Calculated properties

With HSE12s, we obtain for substitutional Pb on the vanadium site (Pb_{V}) in tetragonal spinel MnV2O4 in I4_1/amd (on 1 of 8 sublattice sites) (remark: not the ground state) a net spin magnetization integrated over the cell of 33 μB and a highest spin moment of any atom of 4.329 μB. Calculations on Gd substituting for Ag in Ag in Fm-3m (1 in 27) with WC yield a net spin magnetization integrated over the cell of 6.981 μB and a highest spin moment of any atom of 6.957 μB. With r²SCAN, we obtain for the neutral O vacancy (VO) (site 2 of 3) in Sr3Mn2O7 in I4/mmm (cell size N_atoms = 48) (remark: not the ground state) a net spin magnetization integrated over the cell of 26 μB and a highest spin moment of any atom of 3.116 μB. Calculations on the neutral Sc vacancy (VSc) (site 2 of 2) in LiSc2NbO6 in R3 (cell size N_atoms = 40) with r2SCAN+rVV10 yield a net spin magnetization integrated over the cell of 3 μB and a highest spin moment of any atom of 0.764 μB.